Computed values

## MnP-type NiGe, (100)-oriented surface, 8.0-Å-thick slab
PBEsol results
surface energy σ: 2.02 J/m²